First-principles data

LDA predicts that K2BiOF5 (space group I4mm) (remark: doubtful) has a hole conductivity effective mass (directional harmonic mean) of 3.357 m_0.

SevenNet-l3i5+D3(BJ) (machine-learned potential) predicts that As2Se3 (space group P-3m1) (+1.6% biaxial strain parallel to (0001)) has a lowest zone-center optical phonon frequency (negative if imaginary) of 16.39 cm-1.

r2SCAN-L predicts that Pb4Se2STe (space group Cmmm) has a mean atomic volume of 30.2 A^3/atom.

LDA predicts that TiNbRu3Ag (space group Amm2) (remark: doubtful: it includes the strain energy of another functional's geometry) has an E_f of -0.15 eV per atom.

LDA gives TiZrTa2Si2 (space group I4mm) a mean atomic volume of 16.6 A^3/atom.

PET-OMAD-S (machine-learned potential) predicts that Hf2V3Pt (space group R-3m) (+1.5% [0001] uniaxial strain) has an E(ε) − E(0) of 2.226 meV atom⁻¹ and a σ (uniaxial, tension positive) of 3.072 GPa.

PET-OMat-S (machine-learned potential) gives In4PNSb2 (space group Amm2) a lowest zone-center optical phonon frequency (negative if imaginary) of 35.60 cm-1.

HSE06 predicts that BaRhGa (space group P4/nmm) has a C33 of 12.14 GPa, a C44 of 11.68 GPa, a Hill-averaged Poisson ratio of 0.181, an isotropic aggregate VP of 2.734 km/s, a polycrystalline shear wave velocity of 1.706 km/s and a Debye temperature from elastic constants of 184.8 K.

r2SCAN predicts that TiMoHfC3 (space group P3m1) (remark: doubtful: two programs disagree under PBEsol) has a cell length c of 15.62 Å.

r2SCAN predicts that V3Nb (space group P4/mmm) (on the lattice of V3W) has a density of states within about 0.2 eV of the Fermi energy of 1.638 states/eV per atom, a Fermi velocity averaged over the Fermi surface of 3.670 10⁵ m/s, a ħω_p (directional average) of 7.677 eV, an unscreened plasma energy in the basal plane of 7.612 eV, an unscreened plasma frequency along c of 7.806 eV and an orientationally averaged ρλ figure of merit of 3.907 10⁻¹⁶ Ω m².

r2SCAN gives CdScAsSe (space group R3m) a mean atomic volume of 28.5 A^3/atom.

PBEsol gives V3PtB4 (space group Pmmm) a B0 of 283 GPa.

BEEF-vdW gives Au3Ag2In (space group P-6m2) (+0.75% shear strain between [11-20] and [0001]) a calculated bandgap energy of 0.00 eV.

HSE06 predicts that MnRuAl (space group P4/nmm) has a B0 of 234 GPa.

r2SCAN+SOC gives Ti5Mo (space group P4/mmm) a mean atomic volume of 16.9 A^3/atom.

CAM-B3LYP gives ScIn2AlN4 (space group I-4) a calculated bandgap energy of 5.74 eV.